Simulation summary

Calculations on RuRh₂Pt (R3̄m, no. 166) with r2SCAN meta-GGA yield a unscreened plasma energy of free electrons of 8.16 eV, a least unscreened plasma energy over polarisations of 6.29 eV, a plasmonic quality −ε1/ε2 at 633 nm of 1.0, a sunlight absorbed by an opaque piece of 17 %, a daylight through a 10 nm film of 10 % and a width of hyperbolic range of 0.00 eV.
With r2SCAN meta-GGA, we obtain for Ba₂In₄Ga₃Sn (P4̄m2, no. 115) a mean Bader basin volume (Ba) of 28.9 Å³, a mean Bader basin volume (In) of 27.8 Å³, a mean Bader basin volume (Ga) of 25.2 Å³ and a mean Bader basin volume (Sn) of 30.9 Å³.
Calculations on C₄H₄O₄ (P2₁/c, no. 14) with r²SCAN+rVV10 yield an energy of formation of -0.71 eV/atom.
With r2SCAN meta-GGA, we obtain for RbH₃As₄O₁₂ (P1, no. 1) an electron density of states mass of 0.57 m_e, an effective density of conduction states at 300 K of 1.1e+19 per cm³, a distance to the next conduction band of 1.28 eV, a hole mass of 18 m_e, a hole density of states mass of 17 m_e and an effective density of valence states at 300 K of 1.8e+21 per cm³.